ωB97M-V//ωB97X-D3(BJ) gives gaseous SiH3(NSi2H6) (name: trisilylamine (TSA)) (remark: not checked against measurements; the ion is at best metastable) an adiabatic electron affinity (AEA) of -0.73 eV and an anion vertical electron detachment energy (VEDE) of 1.01 eV.